With transition-state theory on optB88-vdW//r2SCAN+rVV10, we obtain for Mo(CO)6 adsorbed on a full inhibitor layer of benzotriazole (bound by benzotriazole + OH* → C6H4N3* + H2O; 2.1 per nm²), less one molecule per cell, on amorphous SiO2 with 4.1×10¹⁴ OH/cm² (1.45 nm² cell) (remark: not checked against measurements; one patch of a glass that a learned potential made; the reference layer relaxed to a lower form; the slab has a lower form; with estimated vibrations) an Arrhenius Ea for molecular desorption at 250 °C of 0.66 eV, a base-10 logarithm of the rate constant for desorption of the intact molecule in s⁻¹ at 150 °C of 8.6, a base-10 logarithm of the rate constant for desorption of the intact molecule in s⁻¹ at 250 °C of 10.1 and a base-10 logarithm of the rate constant for desorption of the intact molecule in s⁻¹ at 350 °C of 11.1.